First-principles data

Br6 Ca1 Cl6 Cr3 Cs3 Rb1 (R-3) / r2SCAN+rVV10 / density: 3.97 g/cm³ / ΔE vs. competing phases: 16 meV/atom / cohesive energy Ec: 3.53 eV per atom
Y4Mn3Co3Al2 (C2/m) / DFT (r2SCAN) / density: 5.69 g/cm³ / ΔE vs. competing phases: 99 meV/atom / cohesive energy Ec: 4.15 eV per atom / N(EF): 0.71 per eV per atom
Ca1 La1 Mg1 O6 Ta1 (R3) / DFT (r2SCAN) / density: 6.44 g/cm³ / ΔE vs. competing phases: 18 meV/atom / cohesive energy Ec: 6.66 eV per atom
Ba1 Co2 O5 Ru1 (P6_3mc) / r2SCAN+U / V/N: 13.0 A^3/atom
ThTe2 (Pnma) / hybrid DFT (HSE06) / calculated smallest direct band-gap energy Eg,dir: 0.52 eV
Hg1 Pb1 Pd2(110) surface (Fm-3m) / r2SCAN+rVV10 / surface energy per unit area: 0.94 J m-2
arsenopyrite-type FeAsTe / DFT (r2SCAN) / density: 7.71 g/cm³ / ΔE vs. competing phases: 42 meV/atom / cohesive energy Ec: 3.34 eV per atom / N(EF): 0.22 per eV per atom; vs expt.: density = 7.98 g/cm³ (arsenopyrite type, 298 K, X-ray density)
Fe2 Ge1 O5 (P4_2/mbc) / hybrid DFT (HSE06) / calculated VBM–CBM gap: 3.62 eV
Sr2La2O5 (P-3m1) / DFT (r2SCAN) / V/N: 17.0 A^3/atom
germanium disulfide (GeS2) (P3_121), (10-13) face / DFT (r2SCAN) / surface energy per unit area: 0.35 J m-2
Cu3 O5 Zr1 (P6_3/mmc) / DFT (r2SCAN) / density: 5.26 g/cm³ / ΔE vs. competing phases: 331 meV/atom / cohesive energy Ec: 4.94 eV per atom / N(EF): 0.52 per eV per atom
manganese(II) oxide (MnO) (I-4m2), (100) face / r2SCAN+U / surface energy per unit area: 1.13 J m-2
Sn2 W3 (P-3m1) / DFT (r2SCAN) / V/N: 23.2 A^3/atom
CaCl2F8 (C2/m) / DFT (r2SCAN) / magnetization M: 0.00 Bohr magnetons per atom
W19MoSi4 (P4mm) / DFT (r2SCAN) / calculated VBM–CBM gap: 0.00 eV
Al1 Ga3 O3 (C2/m) / DFT (r2SCAN) / density: 5.29 g/cm³ / ΔE vs. competing phases: 80 meV/atom / cohesive energy Ec: 4.81 eV per atom / N(EF): 0.10 per eV per atom
Bi1 Li5 O1 (P2_12_12_1) / DFT (r2SCAN) / V/N: 15.6 A^3/atom
Fe10 Mo2 Tb1 (Immm) / DFT (r2SCAN) (remark: 4f moments left out) / largest site-resolved magnetic moment: 2.94 Bohr magnetons / magnetization: 1.52 T / absolute spin polarisation at the Fermi level: 31 % / lowest energy among non-FM spin configurations, referenced to FM: 114 meV per magnetic atom; vs expt.: Fe10 Mo2 Tb1 (ThMn12 type, I4/mmm): saturation moment per atom = 0.377 μB (4.2 K)
La1 Nb1 S3 (Pnma) / r2SCAN+rVV10 / shear elastic modulus: 43 GPa / Young's modulus: 111 GPa
Mn1 O6 Sr1 W1 (P-1) / r2SCAN+U / V/N: 13.9 A^3/atom
Cr1 Mn1 Te3 Zn1 (R3m) / r2SCAN+rVV10 / magnetization M: 0.18 Bohr magnetons per atom
Ce2 Cl6 Na1 (P4_2/m) / r2SCAN+U (remark: not an altermagnet, but too close in energy to one to be ranked) / spin polarisation of the current along its most favourable direction: 0.00 % / largest altermagnetic band splitting: 0.00 eV / avg. altermagnetic splitting ΔE_avg: 0.000 eV
VCrGe2 (Pnma) / DFT (r2SCAN) / V/N: 15.6 A^3/atom
La7B (P63/mmc) / DFT (r2SCAN) (remark: the magnetic order is undecided) / magnetization M: 0.15 Bohr magnetons per atom